Simulation summary

According to HSE, a nickel-for-aluminum substitution in alpha-alumina (R-3c) (charge 0, spin 1/2, about C1 symmetry, nucleus: O with 1 Ni at 1.87 Å and 3 Al at 1.87 to 2.00 Å, 1.87 Å from the atom with the most spin) has a p-orbital spin population in the atom's PAW sphere of -0.035 electrons.

According to RPBE on rescaled r2SCAN geometries, a substrate-free layer, 2.4 nm thick, parallel to the (0001) plane of tantalum disilicide (P6222) (11-atomic-layer-thick film) (remark: this method missed its lab check on elements' work functions) has a Φ of 4.10 eV.

At the r2SCAN ΔSCF on r2SCAN+rVV10 geometries level, a Mo atom (in ClMoO2; bonded to 2 O and Cl, and to 2 O of the surface) of reacted MoO2Cl2 (split into ClMoO2 (on O and Zn) and Cl (on Zn)) on bare wurtzite ZnO(10-10) (coverage 0.75 per nm²) (remark: its lab check passed, but had no case like this; its calibration, in a metal, may not carry over; other products may be lower; less sure, as electrons probably drifted into a level that the hole pulls down; functionals disagree widely; less sure for a transition metal in a compound) shows a Mo 3d5/2 core ionization energy (relative to the vacuum level of the surface with no adsorbate, calibrated using one experimental peak) of 237.18 eV.

At the transition-state theory on PBEsol with r2SCAN+rVV10's prefactor level, a single Pd adatom at a close-packed step of Pt(100) (remark: the same calculation in r2SCAN+rVV10 missed its lab check on barriers; the prefactor is assumed, and may be tenfold off) shows a push-out rate per path for descending the step at 25 °C of 4.5e-10 s⁻¹, a push-out rate per path for descending the step at 100 °C of 1.1e-05 s⁻¹, a push-out rate per path for descending the step at 250 °C of 1.0 s⁻¹ and a push-out rate per path for descending the step at 400 °C of 610 s⁻¹.

At the level of a mean-field microkinetic model on r2SCAN+rVV10//rev-vdW-DF2 (worse than guessing on published processes), thermal ALD of CuAl2 on Al/Cu-terminated θ-CuAl2(101) from Cu(P(CH3)3)Cp, then AlH(CH3)2 (doses: 10 Pa for 2 s then 100 Pa for 10 s, with 5 s purges) (remark: this model missed its lab check; the precursor already loosens a ligand as it lands; the model has no sink for the precursor's carbon, so any that stays limits growth; saturation is unsure, as dense layers rebuild the surface; unlimited, CVD-like growth from an endless supply of gas, off the film's composition, with solid C favoured; the amount may depend on the film's assumed reach; the co-reactant alone keeps depositing its own metal) shows a net Al growth per cycle at 400 °C of 3.3e+06 atoms/nm² and a net Cu growth per cycle at 400 °C of 37 atoms/nm².

At the rev-vdW-DF2 level, Mo(CH2CHCH2)Cp(CO)2 adsorbed on Mo(321) precovered with 1.8 CH2CHCH2 per nm² (1.67 nm² of surface per periodic cell) (remark: the layer rearranges into a higher form than its reference, and a lower one may exist; an adsorbate's ring lies on the surface, and has nearly left its metal; the search may have missed a lower arrangement of the layer) shows a longest C-C bond length in the adsorbate of 1.46 Å and a longest C–O bond in the adsorbed species of 1.32 Å.

According to LAK on r2SCAN geometries, an O atom (bonded to 2 In and 1 Ga; 3.20 Å from the defect) at an O vacancy with one H 3.5 Å away (charge -1; as H on metal; the missing O was bonded to 2 In and 1 Ga; the metals nearest to the vacant site are In at 1.7 Å, In at 1.8 Å, In at 2.1 Å, In at 3.0 Å and In at 3.6 Å) in amorphous oxide with a metal composition of In:Ga:Zn = 4:1:1 (remark: such values missed their lab check; a learned potential made the glass; it may ionize in a larger cell; metals trap two of the electrons, and in HSE06 such forms are almost never as stable as charge +1) has a ¹⁷O NMR quadrupolar coupling parameter C_Q of 4.24 MHz.

At the r2SCAN ΔSCF on r2SCAN+rVV10 geometries level, a B atom (in BCl2; bonded to 2 Cl, and to Si of the surface) of reacted BCl3 (split into BCl2 (on Si) and Cl (on Si)) on bare Si(111), with adatoms and rest atoms (2×2) (coverage 0.65 per nm²) (remark: not checked against measurements; the real surface's full reconstruction is left out; other products may be lower) shows a B 1s BE shift, initial-state part (reference: B bonded to 3 Cl in gas-phase BCl3) of -1.31 eV.

At the RPBE//rev-vdW-DF2 level, the reaction WOCl4(g) + 2 Al(CH3)3(g) → W(s) + 2 Al(CH3)Cl2(g) + CO(g) + 3 CH4(g) (remark: this method missed its lab check, putting depositions too far uphill) shows an electronic energy change of the reaction, ΔE of -3.12 eV, a free energy change of the reaction at 200 °C, 1 bar of each gas of -4.80 eV, a free energy change of the reaction at 300 °C, 1 bar of each gas of -5.14 eV and a free energy change of the reaction at 400 °C, 1 bar of each gas of -5.47 eV.

According to r2SCAN on r2SCAN+rVV10 geometries, 2H-WSe2 (P63/mmc) with a substitutional Br_Se density of 6.7×10²⁰ cm⁻³ (2.08% of the Se sublattice) (undoped r2SCAN+rVV10 cell shape and volume, layered bulk with periodically placed neutral dopants) (remark: not checked against measurements) has a change in Fermi level penetration into the conduction band caused by the spin–orbit interaction (undoped host, rigid-band model, matched electron concentration) of -0.005 eV.

According to HSE, an O vacancy with 2 H atoms added near the interface between Al2O3 and GaN(0001) (interface 1, GaN (0001) (Ga face)/amorphous Al2O3, d = 0.8 Å into the Al2O3) (remark: one site in one model; the passivant doesn't stay bonded at the defect) has a M_tot (spin) for charge state +3 of 1 μB and a maximum Hirshfeld spin moment on a single atom (Ga), charge state +3 of 0.39 μB.

According to r2SCAN molecular dynamics, the recoil ejection of MgF4 from the surface of initially clean MgO(100) in which O is replaced by 2 F, 2.8 per square nanometre (kick along the outward normal to the group MgF4 as a whole with ligands that it shared with its neighbours, which has 4 F-Mg bonds to the surface and whose Mg is outermost, 1.41 nm² cell at 0 K, one trajectory after a recoil of 17.76 eV) (remark: the fragment may still share charge with the slab where its flight was stopped) has a restoring force on MgF4 at 8.98 fs of 5.34 eV/Å, a restoring force on MgF4 at 19.59 fs of 4.93 eV/Å, a restoring force on MgF4 at 28.74 fs of 4.04 eV/Å, a restoring force on MgF4 at 40.22 fs of 3.14 eV/Å and a restoring force on MgF4 at 54.34 fs of 2.28 eV/Å.

At the r2SCAN + T-matrix and Boltzmann transport level, an iron interstitial defect in rutile tin dioxide (P42/mnm) (charge state +2, 4 unpaired electrons, free-carrier scattering neglected, defect concentration 1 × 10²⁰ cm⁻³, directionally averaged) (remark: this method missed its lab check on dopants that give free carriers; the defect's scattering is probably a little low; leaves out scattering by the defect's spin or reorientation) shows a lattice thermal conductivity κL at 200 K of 44.5 W/(m K), a lattice thermal conductivity κL at 400 K of 23.9 W/(m K) and a lattice thermal conductivity κL at 600 K of 16.5 W/(m K).

According to ωB97M-V/SMD//B3LYP-D4, the second transition state in the aqueous cleavage of the Si-O bond of Si(CH3)(OH)2-OSi(OH)3 (a low-k organosilicate cluster model) by H2F3⁻ (3 further explicit waters, etchant at 1 mol/L, associative path; at this point: H transfer) has a WBI of the Si–O bond to the leaving group of 0.39, an intrinsic atomic orbital partial charge on the central silicon atom of 1.82 e and an IAO partial charge of the leaving oxygen atom of -0.93 e.

According to r²SCAN, one additional O atom incorporated in an amorphous Ta36Si14N50 matrix (in one cell, at the most stable site, with nearby atoms Si 1.66, Ta 2.09, Ta 2.40 Å away) (remark: a most stable site has a host atom moved to another place, and a lower one may have been missed; a learned potential made the glass) has an ω_min of the three O vibrational modes in the frozen-host approximation of 305 cm-1, a partial-Hessian vibrational frequency (only the O atom displaced, middle of three modes) of 382 cm-1 and a frequency of the highest of three localized O vibrations with the host held fixed of 695 cm-1.

According to HSE, a potassium-for-zinc substitution in zinc orthostannate (P4122) (4c Wyckoff site, 4 O neighbors, mean distance 1.99 Å) has a nearest-neighbour distance dNN of K (neighbour: O), charge +1 of 2.30 Å, a K off-site displacement, q = +1 of 0.11 Å, a nearest-neighbour distance dNN of K (neighbour: O), charge 0 of 2.27 Å, a K off-site displacement, q = 0 of 0.15 Å, a nearest-neighbour distance dNN of K (neighbour: O), charge -1 of 2.30 Å and a K off-site displacement, q = -1 of 0.04 Å.

According to CCSD(T) with measured sublimation enthalpies, the reaction Ni(acac)2(g) + 1/2 (CH3)3CNH2(g) → Ni(s) + 2 Hacac(g) + 3/4 C2H4(g) + 1/2 HCN(g) (Hacac: acetylacetone (enol), acac: acetylacetonate) has a heat of reaction at 298 K (ΔH) of 1.60 eV.

At the RPBE ΔSCF on r2SCAN+rVV10 geometries level, a Cl atom (bonded to In, and to Ni of the surface) of intact adsorbed InCl3 on bare NiSi(010), in the setting Pnma, whose b is the shortest axis (coverage 0.89 per nm²) (remark: not checked against measurements; the thin slab distorts; the surface is metastable, as it has a lower form; partly dissociated, with a bond stretched by over 18%; at best metastable, as a reacted form is lower) shows a ΔBE(Cl 2p3/2) vs. Cl bonded to In in InCl3(g) (adsorbate-free surface work function Φ added) of -3.04 eV.

At the r2SCAN ΔSCF on r2SCAN+rVV10 geometries level, an N atom (in C8H25HfN4; bonded to 2 C and Hf, and to In of the surface) of reacted Hf(NMe2)4 (turned into C8H25HfN4 (with H from the slab, on In and O)) on OH-terminated bixbyite In2O3(111) with a bridging OH density of 3.4 nm⁻² (at a coverage of 0.56/nm²) (remark: its lab check passed, but had no case like this; other products may be lower) shows a N 1s core ionization energy (relative to the vacuum level of the surface with no adsorbate, calibrated using one experimental peak) of 402.09 eV.

At the transition-state theory on HSE06-D3(BJ)//r2SCAN+rVV10 with a ωB97M-V cluster correction level, the etch step (*Ge)2(*GeH)Ge(OH) + HBr(g) → (*Ge)2GeBr(OH) + *GeH2 (HBr breaking the Ge-Ge dimer bond) on Ge(100)-(2×1) surface with one OH and one H per dimer (all OH on the same side of the dimer row) (reactive Ge, pre-reaction bond lengths O 1.80, Ge 2.44, Ge 2.45, Ge 2.51 Å, 2.51 Å bond broken, 1.28 nm² supercell) (remark: r2SCAN+rVV10 missed its lab check on barriers; a higher saddle may lie on the way) shows a log₁₀ of the barrier-crossing rate (s⁻¹ per free site) from the gas phase at 250 °C and 1 Torr of -6.8 and a log₁₀ of the barrier-crossing rate (s⁻¹ per free site) from the gas phase at 600 °C and 1 Torr of -3.0.

According to r2SCAN ΔSCF, an O atom (neighbours Ga at 1.77 Å (which has 3 O), Ga at 1.83 Å (4 O), Zn at 2.08 Å (5 O); 3.12 Å from the defect) at an O vacancy (charge +2; the missing O was bonded to 1 In, 1 Ga and 1 Zn; nearest metals In at 2.1 Å, Ga at 2.4 Å, Zn at 2.7 Å, Ga at 3.6 Å and Ga at 3.7 Å) in a-InGaZnO4 model prepared by cooling at 3 K/ps (remark: not checked against measurements; a learned potential made the glass; includes a lasting rearrangement of the glass; without the cell's charged background, about 0.2 eV higher per unit of positive charge) has an EB(O 1s) − ⟨EB(O 1s, defect-free film)⟩ of 1.22 eV.

At the G0W0@ωB97X-D3(BJ)//ωB97X-D3(BJ) level, gaseous MoH2F4 (name: tetrafluorodihydridomolybdenum) (remark: not checked against measurements) shows a binding energy of occupied level 1 counted down from the HOMO, degenerate levels counted once of 12.0 eV, a binding energy of occupied level 2 counted down from the HOMO, degenerate levels counted once of 14.5 eV, a binding energy of occupied level 3 counted down from the HOMO, degenerate levels counted once of 15.2 eV, a binding energy of occupied level 4 counted down from the HOMO, degenerate levels counted once of 15.4 eV, a binding energy of occupied level 5 counted down from the HOMO, degenerate levels counted once of 15.7 eV and a binding energy of occupied level 6 counted down from the HOMO, degenerate levels counted once of 16.0 eV.

According to PBEsol on HSE06 geometries, a carbon–scandium defect pair (C(O)–Sc(Zr)) in m-zirconia (charge 0, spin 1/2, on the O site with 3 Zr at a mean 2.09 Å, about C1 symmetry, nucleus: Zr with 6 O at 2.11 to 2.29 Å and 1 C at 2.22 Å, 2.22 Å from the atom with the most spin) (remark: this charge is never the stable one; the isotropic part lacks core polarization) has an anisotropic component (A∥ − A_iso)/2 of the ⁹¹Zr hyperfine tensor of -4.80 MHz.

At the r2SCAN on HSE06 geometries level, an yttrium-for-silicon substitution in zinc blende Si0.5Ge0.5 (an ordered alloy, charge 0, spin 1/2, about Cs symmetry, nucleus: Si with 4 Ge at 2.39 to 2.42 Å and 1 Y at 3.33 Å, 2.39 Å from the atom with the most spin) (remark: sensitive to the k-mesh; the isotropic part lacks core polarization) shows a ²⁹Si Fermi contact term of -17.1 MHz and a b(²⁹Si) (A∥ = a + 2b) of -1.95 MHz.

According to PBEsol on rescaled r2SCAN geometries, cleavage through a sheet of Ta on Ir sites in the (111) plane of Ir (Fm-3m) (3.91 Ta per nm² or 1 per 4 primitive cells of the plane, neutral cell, cut between atomic planes 2.22 Å apart) (remark: the same calculation in r2SCAN missed its lab check) has a segregation energy per Ta atom from the bulk to the relaxed fracture surface (negative for an embrittler) of 0.31 eV and a relative change in relaxed cleavage energy compared with the pristine crystal of 3.6 %.

At the PBEsol at r2SCAN's lattice level, a nitrogen–silicon defect pair (N(O)–Si(Y)) in cubic yttrium oxide (Ia-3) (charge +2, C1 symmetry, local vibrational mode: the 2nd highest of 5) (remark: its lab check passed, but had no case like this) shows a harm. freq. of 785 cm-1.

According to r2SCAN+rVV10, polar orthorhombic Hf0.5Zr0.5O2 (Pca2₁) with C on 1.56% of anion sites, charge-compensated by vacancies on 1.56% of O sites (σ = 0, Hf16Zr16CO62 SQS (one configuration), lowest path found for P reversal of 32 f.u., no constraint on the path) has an average volume per cation in the transition-state structure of 33.62 Å³ and a calculated band-gap energy (at the transition state) of 3.23 eV.

According to PBE0-D3(BJ) on r2SCAN+rVV10 geometries, the reaction Ge-Se + NH3 → Ge-NH2 + H-Se of one molecule with one Ge-Se bond in glassy GeSe (one scissile bond of 2.5 Å selected for a low-lying transition state, with 2 Se around the target Ge and 2 Ge around the leaving Se, whose other bond is at 93° to it) (remark: barely checked against measurements; a learned potential made the glass; probably about 0.2 eV too low, to judge by coupled cluster on molecules; the attacked bond doesn't fully break) has a ΔE‡ (relative to the separated gas molecule and glass) of 1.25 eV and an Ea (from the molecule's lowest state next to the bond) of 1.90 eV.

At the PBE0-D3(BJ)//ωB97X-D3(BJ) level, the gas-phase reaction Mo((CH3)3CN)2(N(CH3)2)2 + SiH3OH → Mo((CH3)3CNH)((CH3)3CN)(N(CH3)2)2(OSiH3) (second reactant: a molecular model of a lone silanol, in its smallest model; surface modeled: silica) (remark: not checked against measurements) shows an activation enthalpy at 298 K relative to the separated reactants on the singlet surface of 10.0 kJ mol⁻¹.

At the ωB97X-D3(BJ) level, gaseous GeH3F shows a permanent dipole moment of 2.18 D.

At the HISS level, a beryllium-for-gallium substitution in β-gallium oxide (C2/m) (Ga site type: 4 × O at mean 1.84 Å, spin polarization 2 μB at q = +1 and 1 μB at q = 0) (remark: the same atoms are lower as another defect; such values missed their lab check) shows a vertical transition energy for radiative electron capture, initial charge state +1 of 2.66 eV.

At the r2SCAN ΔSCF on r2SCAN+rVV10 geometries level, a surface O atom (bonded to H and Ti, and to Ti of the adsorbate; donating an H bond to O; 0.2 Å below the adsorbate-free surface's top heavy atom) beside the adsorbed product of the step O-H* + TiF4 → O-TiF3* + HF on TiO2(001) (anatase, hydroxylated, terminal OH at 4.7 nm⁻²) (at a coverage of 0.78/nm²) (remark: its lab check passed, but had no case like this; the real surface's full reconstruction is left out; the product may have lower forms) shows an O 1s core ionization energy (relative to the vacuum level of the surface with no adsorbate, calibrated using one experimental peak) of 536.88 eV, an O 1s relative binding energy (substrate line set to zero) of 1.23 eV, an initial-state part of BE(O 1s) − BE(substrate O 1s) of 0.07 eV and a final-state contribution to the O 1s core-level shift relative to the substrate peak of 1.16 eV.